crystal & space group & theory & remark & piezoelectric stress coefficient (e14) [C/m²] \\
\hline
MgZrRhAl & F$\bar{4}$3m & DFT (r2SCAN) & signs depend on the cell's orientation & 1.07 \\